Simulation summary

compound  symmetry  functional  enthalpy of formation [eV per atom]
Cl12 Cs1 I2 Rb1  No. 166  SCAN  -0.86